amorphous oxide of In and Zn in the atomic ratio 5:1, O atom (neighbours In at 2.10 Å (which has 5 O), In at 2.18 Å (5 O), In at 2.33 Å (6 O)), defect-free quenched model 1 in its rearranged, lower-energy state, convolved with a 1 eV broadening function, energy axis calibrated on the observed ZnO peak by r²SCAN with a full core hole (remark: such values missed their lab check; a learned potential made the glass) -> O K-edge onset energy (σ = 0.25 Mb) 530.78 eV, centre of gravity of the oxygen K-edge X-ray absorption spectrum over 528–548 eV 537.89 eV, energy position of peak 1 of 3 in the O K-edge X-ray absorption near-edge structure 532.3 eV, hν at the 2nd of 3 O K-edge absorption maxima 536.8 eV, hν at O K-edge XAS peak 3 of 3 546.1 eV
bare NiAl(110), ordered monolayer of the phosphonic acid C11H25O4P (R-PO(OH)2 → RPO3H* + ½ H2, R = 11-hydroxyundecyl), 4.33 molecules per nm², 1 per cell by rev-vdW-DF2 (remark: this kind of calculation missed its lab check; such changes were mostly too negative) -> work function change upon coating -1.82 eV
bare Ir(111), band of the antisymmetric C-H stretch of CH3 bonded to C (2 modes per cell) at the reacting site after the step Ru(EtCp)2 → C14H17Ru* + H* (Ru(EtCp)2 dissociates at a C-H bond of an ethyl's CH3), 1.0 nm² cell by rev-vdW-DF2 (remark: the product may have lower forms) -> average bond length for the stretching mode 1.103 Å
amorphous oxide with a metal composition of In:Ga:Zn = 5:1:6, Zn atom (with a share of the trapped electrons; neighbours O at 2.00, 2.24 and 2.26 Å; H at 1.67 Å; nearest metal Zn at 2.46 Å; 1.67 Å from the defect) at an O vacancy with one H 2.7 Å away (charge -1; as H on metal; the missing O was bonded to 1 In and 3 Zn; the metals nearest to the vacant site are Zn at 1.6 Å, Zn at 1.8 Å, In at 2.0 Å, Zn at 2.2 Å and Zn at 3.1 Å) by LAK ΔSCF on r²SCAN geometries (remark: not checked against measurements; a learned potential made the glass; it may ionize in a larger cell; metals trap two of the electrons, and in HSE06 such forms are almost never as stable as charge +1; without the cell's charged background, about 0.2 eV higher per unit of positive charge) -> Zn 2p chemical shift in binding energy, referenced to the average of all Zn sites in the defect-free film -0.42 eV
rock-salt MgO with 1 Al and 1 Li on Mg sites in a 16-formula-unit supercell, lowest in energy of the arrangements tried, relaxed to σ$_{ij}$ = 0, I4/mmm space group by r²SCAN+rVV10 (remark: not checked against measurements) -> effective number of neighbours coordinating lithium 5.8, maximum displacement d$_{max}$ of Li from its ideal site 0.00 Å, average bond length d$_{av}$ of Al 1.950 Å, shortest Al bond length 1.907 Å, effective number of neighbours coordinating aluminum 5.9, maximum displacement d$_{max}$ of Al from its ideal site 0.00 Å
hydroxylated Al$_{2}$O$_{3}$(0001) of the α phase, with 15.3 bridging OH groups per nm², reaction O-Si(SiCl3)Cl2* + H2O → O-Si(SiCl3)Cl(OH)* + HCl (co-reactant's ligand exchange; following O-H* + Si2Cl6 → O-Si(SiCl3)Cl2* + HCl; the grafted Si is bonded to one O and two OH of the surface; SiCl3 = trichlorosilyl), A$_{cell}$ = 1.37 nm² by transition-state theory on rev-vdW-DF2//r²SCAN+rVV10 (remark: r2SCAN+rVV10 missed its lab check on barriers; the products lie above the transition state; the saddle may be that of another motion) -> log_10 k(300 °C) for barrier crossing by the adsorbed reactant (k in s⁻¹) 8.0, log_10 k(400 °C) for barrier crossing by the adsorbed reactant (k in s⁻¹) 8.7
Hf(NMe2)4 adsorbed on hydroxylated monoclinic ZrO2(001), with 7.5 bridging OH per nm², coverage 0.93 per nm², reacted: HfC8H26N4 (with H2 from the surface, on O) by r²SCAN+rVV10 (remark: not checked against measurements; other products may be lower) -> reactive chemisorption energy, gas-phase reference (negative = exothermic) -3.18 eV
amorphous oxide of Ga and Zn in the atomic ratio 1:2, Ga atom (bonded to 4 O; 2.93 Å from the defect) at interstitial H (charge -1; as H on metal; nearest metals Zn at 1.6 Å, Zn at 2.0 Å, Zn at 2.4 Å, Ga at 2.5 Å and Ga at 2.9 Å) by LAK on r²SCAN geometries (remark: such values missed their lab check; a learned potential made the glass; usually not the lowest form at this charge; includes a lasting rearrangement of the glass) -> C_Q(⁷¹Ga) 15.2 MHz
cubic Y$_{2}$O$_{3}$ (space group Ia$\bar{3}$), defect pair of Si at the Y position and N at the O position, charge -2, C1 symmetry, local vibrational mode: the 2nd highest of 3, mainly a stretch of O-Si by r²SCAN (remark: its lab check passed, but had no case like this) -> change in harmonic wavenumber when the defect's silicon-28 atom is replaced by silicon-30 -6.5 1/cm, harmonic isotopic shift on replacing ¹⁶O with ¹⁸O at a site 1.73 Å from the defect's Si -22.0 1/cm
the gas-phase ligand exchange Pt(CH3)2(cod) + GeH4 → PtH(CH3)(cod) + GeH3CH3, cod: 1,5-cyclooctadiene by ωB97X-D3(BJ) -> reaction entropy change ΔS at 298 K and a pressure of 1 bar 26.4 J/(mol K), zero-point vibrational energy contribution to the heat of reaction 2.8 kJ/mol
low-density a-InGaZnO$_{4}$ model with ρ = 4.75 g·cm⁻³, Ga atom (neighbours O at 1.89, 1.89 and 1.91 Å; H at 1.56 Å; nearest metal Ga at 2.78 Å; 1.56 Å from the defect) at an O vacancy holding one H (charge 0; as H on metal; the missing O was bonded to 1 Ga and 2 Zn; nearest metals Ga at 1.7 Å, Zn at 2.8 Å, Zn at 2.8 Å, In at 3.0 Å and In at 3.6 Å) by HSE06 on r²SCAN geometries (remark: a learned potential made the glass; this form is never the stable one in HSE06) -> s-channel spin population in the atom's projector augmented-wave sphere 0.001 electrons, atomic p spin population (PAW sphere) 0.002 electrons, spin-up minus spin-down d occupation in the atom's PAW sphere 0.001 electrons
(2×1)-reconstructed Si$_{0.5}$Ge$_{0.5}$(100) with each dimer atom capped by a single H, Zn atom (in CH3Zn; bonded to C, and to Ge of the surface) of reacted ZnMe2 (split into CH3Zn (on Ge) and CH3 (on Si)), θ = 0.82 nm⁻² by HSE06 ΔSCF on r²SCAN+rVV10 geometries (remark: not checked against measurements; one random arrangement of the alloy; other products may be lower) -> core-level Zn 2p3/2 binding-energy shift (relative to Zn bonded to 2 C in gaseous ZnMe2) -1.36 eV
4-layer GaSe in the AbbA-BccB-AbbA-BaaB stacking order, stacking listed bottom to top, anions in uppercase by HSE06 on r²SCAN+rVV10 geometries (remark: not checked against measurements) -> computed bandgap 2.13 eV
amorphous In-Ga-Zn oxide (In:Ga:Zn = 2:1:2), O atom (bonded to 3 In and 1 Ga; 3.98 Å from the defect) at interstitial H (charge +1; as a hydroxyl; nearest metals Zn at 2.4 Å, Zn at 2.5 Å, Zn at 2.5 Å, In at 2.6 Å and In at 3.0 Å) by r²SCAN (remark: such values missed their lab check; a learned potential made the glass; includes a lasting rearrangement of the glass) -> ¹⁷O QCC (C_Q) 3.03 MHz, EFG tensor asymmetry 0.80
Mg diffusion along the coincidence-site-lattice interface between Cu(111) and N-terminated WC-structured TaN(0001), 4:3 lattice match, 30° rotation, strains of -0.6% and -0.6% in TaN by GGA-PBEsol (remark: the same calculation in r2SCAN missed its lab check; an idealized interface) -> vacancy-mediated migration barrier of substitutional Mg on Cu sites along [$\bar{1}$01], as an Mg–vacancy pair 0.74 eV, vacancy-mediated migration barrier of substitutional Mg on Cu sites along [1$\bar{2}$1], as an Mg–vacancy pair 0.74 eV
wurtzite GaN (space group P63mc), Cd on Ga's site next to Zn on Ga's site, charge -1, spin 1/2, about C1 symmetry, nucleus: Cd with 4 N at 2.15 to 2.22 Å, part of the defect, 2.22 Å from the atom with the most spin by HSE -> spin-up minus spin-down electron count in the atom's Voronoi cell 0.041 electrons, net s-electron spin within the atom's projector augmented-wave sphere -0.011 electrons, PAW-sphere p spin population of the atom 0.024 electrons, atomic d spin population ρ$_{d}$ (PAW sphere) 0.034 electrons, f-orbital spin population in the atom's PAW sphere 0.003 electrons